With ωB97M-V//ωB97X-D3(BJ), we obtain for gaseous Ta(NtBu)(NH2)2 (name: diamido(tert-butylimido)tantalum) a Ta 5d weight in the hole orbital created by vertical ionization of 66 %, a Ta 6s weight in the hole orbital created by vertical ionization of 32 % and a root-mean-square radius of the orbital emptied on vertical ionisation of 1.6 Å. With ωB97M-V//ωB97X-D3(BJ), we obtain for gaseous TaF3 (name: tantalum trifluoride) a Ta 5d weight in the hole orbital created by vertical ionization of 56 %, a Ta 6s weight in the hole orbital created by vertical ionization of 42 % and a root-mean-square radius of the orbital emptied on vertical ionisation of 1.5 Å. With ωB97M-V//ωB97X-D3(BJ), we obtain for gaseous TaF2Cl2 (name: dichlorodifluorotantalum) a Ta 5d weight in the hole orbital created by vertical ionization of 64 %, a Cl 3p weight in the hole orbital created by vertical ionization of 15 %, a Ta 6s weight in the hole orbital created by vertical ionization of 10 %, a F 2p weight in the hole orbital created by vertical ionization of 6 %, a fraction of the vertically ionized orbital outside the occupied free-atom shells of 6 % and a root-mean-square radius of the orbital emptied on vertical ionisation of 1.6 Å. With ωB97M-V//ωB97X-D3(BJ), we obtain for gaseous TaHF3 (name: trifluorohydridotantalum) a Ta 5d weight in the hole orbital created by vertical ionization of 74 %, a F 2p weight in the hole orbital created by vertical ionization of 10 %, a Ta 6s weight in the hole orbital created by vertical ionization of 10 %, a fraction of the vertically ionized orbital outside the occupied free-atom shells of 5 % and a root-mean-square radius of the orbital emptied on vertical ionisation of 1.4 Å.